We ran HSE06 on the (103) Mg2 Ni1 O3 surface (space group Immm) (Mg2 Ni1 O3-terminated, with Mg2 Ni1 O3 beneath, from the bulk band edges) and found that its ionization potential is 5.6 eV.
We ran r2SCAN on the (110) Al1 Rh2 Sc1 surface (space group Fm-3m) (Al1 Rh2 Sc1-terminated, with Al1 Rh2 Sc1 beneath) and found that its outer atoms move out from slab middle (Rh) is -0.13 Å, its outer atoms move out from slab middle (Sc) is 0.13 Å and its outer atoms move out from slab middle (Al) is -0.01 Å.